ordered W<sub>0.5</sub>Mo<sub>0.5</sub>Cl<sub>3</sub> (R32) by r2SCAN+U+rVV10 → maximum local moment m<sub>max</sub> 2.14 μB, saturation magnetization 0.00 T, FM stabilisation energy against the most favourable competing order -137 meV per magnetic atom
Li<sub>2</sub>AlRhS<sub>4</sub> (C2/c) by r²SCAN → magnetic moment per atom 0.0 μ_B/atom